BaCd2S3 (Immm), on the lattice of BaSr2S3; TPSS; calculated energy gap 0.6 eV
Pt4AlGa3Ge4 (P-43m); r2SCAN+SOC; E_form -0.5 eV atom⁻¹